r²SCAN predicts that ScTi5N6 (C2/m) has a net magnetic moment of 0.00 μB/atom.
HSE06 gives ZnFeGe2O6 (C2/c) a net magnetic moment of 0.00 μB/atom.